## C54 TiSi2(001) / 4 atomic planes of rock-salt TiN(001) / C54 TiSi2(001) junction, bottom crystal first, 5:12:5 matched surface cells, up to 3.9% strain, close-packed rows rotated 15° in the second crystal and 15° from those in the third, indexed with a < b < c
PBEsol results
remark: the same calculation in r2SCAN missed its lab check; an idealized interface
work of adhesion (between the TiN and the upper TiSi2): 1.69 J/m²

## OH⁻ + RhO fragmentation channel of gas-phase RhO(OH)⁻
ωB97M-V//ωB97X-D3(BJ) results
remark: not checked against measurements
dissociation energy at 0 K: 3.67 eV

## the reaction cyclo[C(CH3)CH2CH2CH2CH2]* → cyclo[C(CH3)CH2CH2CH2CH]* + H* on Pt(111)
r²SCAN+rVV10//rev-vdW-DF2 results
remark: not checked against measurements
reaction energy (each species adsorbed separately): -0.58 eV

## monoclinic ZrO2 in P21/c, Si on Zr's site, in its lowest form at each charge
HSE06 results
remark: the supercell may bias an open shell's anisotropy; not checked against measurements
slope of the formation energy with tensile biaxial strain in the (001) plane (charge +1, Fermi level at the valence band top): 186 meV/%
slope of the formation energy with tensile strain under uniaxial stress along [100] (charge +1, Fermi level at the valence band top): -35 meV/%